Simulation summary

Task: estimate the r²SCAN result for the Cd5Li2O5(013) surface (Amm2, no. 38).
Answer: E_surf 0.84 J/m^2

Task: estimate the r²SCAN+rVV10 result for the (10-11) surface of Ti5Sn3 (P63/mcm).
Answer: E_surf 1.89 J/m^2

Task: estimate the r²SCAN result for the Nb3Sn2Ti3(10-14) surface (R32, no. 155).
Answer: E_surf 1.82 J/m^2

Task: estimate the r²SCAN result for the B2Ba3Pt7(01-18) surface (R-3m, no. 166).
Answer: E_surf 0.84 J/m^2

Task: estimate the r²SCAN result for the (110) surface of Hf2Ta2Rh (I4/mmm).
Answer: E_surf 2.21 J/m^2

Task: estimate the r²SCAN result for the Cu6Fe2Ge3S12Zn(103) surface (I-4, no. 82).
Answer: E_surf 0.57 J/m^2

Q: What does r²SCAN give for the (001) surface of HfSiAs (P4/nmm)?
A: The E_surf is 0.82 J/m^2.

Task: estimate the r²SCAN result for the ScSn4Tc(001) surface (I4/mcm, no. 140).
Answer: E_surf 1.02 J/m^2

Task: estimate the r²SCAN result for the Pt3Sc2Ti(001) surface (Immm, no. 71).
Answer: E_surf 1.29 J/m^2

Task: estimate the r²SCAN result for the (10-11) surface of Ti2GeC MAX phase (P63/mmc).
Answer: E_surf 2.09 J/m^2

Task: estimate the GGA-PBEsol result for the Al7Au3Ho(21-31) surface (R-3c, no. 167).
Answer: E_surf 1.40 J/m^2

Task: estimate the r²SCAN+rVV10 result for the Ga4PSb3(331) surface (P-43m, no. 215) (remark: may be polar).
Answer: E_surf 0.83 J/m^2

Q: What does r²SCAN give for the As2Sc5(310) surface (C2/c, no. 15)?
A: The E_surf is 1.13 J/m^2.

Task: estimate the r²SCAN result for the GeLa2Pt3(111) surface (Pmm2, no. 25).
Answer: E_surf 0.95 J/m^2

Q: What does r²SCAN give for the (21-30) surface of ThCo2Ga3 (P6/mmm)?
A: The E_surf is 1.40 J/m^2.

Task: estimate the r²SCAN result for the NiZn4(231) surface (I4/m, no. 87) (ISPIN = 1).
Answer: E_surf 1.13 J/m^2

Q: What does r²SCAN+rVV10 give for the Dy3GaS6(110) surface (Cmc21, no. 36)?
A: The E_surf is 0.80 J/m^2.

Q: What does GGA-PBEsol give for the (021) surface of Ca3Au2Bi2 (Cmmm)?
A: The E_surf is 0.69 J/m^2.

Q: What does r²SCAN give for the LaLiO8W2(10-1) surface (P-1, no. 2)?
A: The E_surf is 0.55 J/m^2.

Q: What does r²SCAN give for the B2CaO6Sr2(20-1) surface (C2/c, no. 15)?
A: The E_surf is 0.65 J/m^2.

Task: estimate the r²SCAN result for the Al3Co2(11-20) surface (P-3m1, no. 164).
Answer: E_surf 1.88 J/m^2

Task: estimate the r²SCAN result for the Rh3Sc2Zn(01-12) surface (P-3m1, no. 164).
Answer: E_surf 1.87 J/m^2

Q: What does r²SCAN give for the F3NaPb(11-20) surface (R3c, no. 161)?
A: The E_surf is 0.39 J/m^2.

Q: What does r²SCAN give for the (10-1) surface of Sc4GeTe3 (P2/c)?
A: The E_surf is 0.52 J/m^2.